We ran r2SCAN on r2SCAN+rVV10 geometries on a slab model of the orthorhombic Pca21 Hf0.5Zr0.5O2 (100) surface (free-standing, 6 cation layers) (polar axis c, Hf and Zr in alternating planes, 1×2 cell, bare, doped with 1 Be for Hf and 1 O vacancy per 51 Å² cell, dopants in the outermost cation layer at the face with the lower vacuum level before doping) (remark: not checked against measurements) and found that its energy of solution per Be ion, wurtzite BeO taken up, monoclinic HfO2 given off is 0.226 eV per Be and its doping-induced change in the vacuum-level step (face with the higher undoped vacuum level minus face with the lower) is 0.01 eV.